Formula; Space group; Case; Functional; Remark; Substitution energy [eV]
Mg4YCu; Cmmm; Al_Mg (site 6 of 6), sublattice concentration 1/32; r²SCAN+rVV10; doubtful: it includes the strain energy of another functional's geometry; -0.12
Sb2AsS2; C2/m; Ir_Sb (5-fold site), sublattice concentration 1/12; rVV10; -; 0.87
TlGeI3; Pnma; Pb_Tl, sublattice concentration 1/8; r2SCAN; -; 1.62
Hf3AlCN; P-3m1; B_C, sublattice concentration 1/8; MACE-MPA-0 (machine-learned potential); -; 1.37
Ti2Pt3Cu3; R32; Zn_Pt, sublattice concentration 1/12; r2SCAN; -; 0.98
IrInO4; P21/c; N_O (next to 2 In and 1 Ir), sublattice concentration 1/16; HSE06; -; 3.92
MoAl5; P6322; Nb substituting for Al (site 2 of 3), 1 in 40; r²SCAN+SOC; -; 0.69
Ca9Sn3O2; P-3m1; Mg_Ca (14-fold site), sublattice concentration 1/18; PBEsol+D3(BJ); doubtful: it includes the strain energy of another functional's geometry; 1.18
V2MoAl; P42/mmc; Ta_Mo, sublattice concentration 1/8; r2SCAN; -; 0.41
WAl4; P1; Pb_W (11-fold site), sublattice concentration 1/6; SevenNet-0 (machine-learned potential); -; 2.35
Zr2ZnGa3; R-3m; Ti_Zr, sublattice concentration 1/8; PBEsol; -; 0.62
TiNb3CN3; Pm-3m; P_C, sublattice concentration 1/4; r2SCAN; -; 2.13
τ4-FeAl3Si2; Pbcn; Bi_Si, sublattice concentration 1/8; PBEsol; -; 1.75
tetragonal CsSrCl3; -; Br_Cl (2-fold site), sublattice concentration 1/18; HSE06; -; 0.38
Al6P5As; C222; Zn substituting for Al (next to 1 As and 3 P), 1 in 24; r2SCAN; -; 1.75
Pb3O4; Pbam; In substituting for Pb (site 1 of 2), 1 in 12; PBEsol; -; -0.71